Computed values

r2SCAN meta-GGA run on Ni8Ge2Si (C2/m, monoclinic) finished: absorption of a small sphere in water (400 to 700 nm) = 22 μm²/μm³, absorption of a small sphere in water (700 to 1350 nm) = 5.2 μm²/μm³
r2SCAN meta-GGA run on Fe8Nb3Sc (R3m, rhombohedral) finished: electrons per atom (filled shells, Sc 3d) = 1.9, band centre from the Fermi level (filled shells, Sc 3d) = -2.13 eV, electrons per atom (filled shells, Nb 4d) = 4.4, band centre from the Fermi level (filled shells, Nb 4d) = -2.29 eV, electrons per atom (filled shells, Fe 3d) = 6.7, band centre from the Fermi level (filled shells, Fe 3d) = -2.60 eV
r2SCAN meta-GGA run on Pd2SrSb (R-3m, rhombohedral) finished: energy of formation = -0.80 eV/atom
r2SCAN meta-GGA run on FeGe4P4 (P1), 57Fe Mössbauer spectrum finished: isomer shift against α-iron (Fe) = 0.26 mm/s, quadrupole splitting (Fe) = 0.28 mm/s, field gradient Vzz (Fe) = 1.67 ×10²¹ V/m², field gradient's asymmetry (Fe) = 0.24
HSE06 hybrid DFT run on Ca6AsN2I3 (C2/m, monoclinic) finished: computed least direct gap = 2.84 eV, computed band gap with spin-orbit coupling = 2.80 eV, computed least direct gap with spin-orbit coupling = 2.80 eV
r2SCAN meta-GGA run on Zr2PbC (P63/mmc) finished: mean Bader basin volume (Zr) = 14.5 Å³, mean Bader basin volume (Pb) = 30.4 Å³, mean Bader basin volume (C) = 15.3 Å³
HSE06 hybrid DFT run on CoCaSr3O6 (R-3c, rhombohedral) finished: sizes of the largest moments within atomic spheres (Co) = 1.13 μB
r2SCAN meta-GGA run on CsTcP2O8 (R-3, rhombohedral) finished: nearest neighbours (P–O) = 1.48 Å, nearest neighbours (Tc–O) = 1.94 Å, nearest neighbours (Cs–O) = 3.14 Å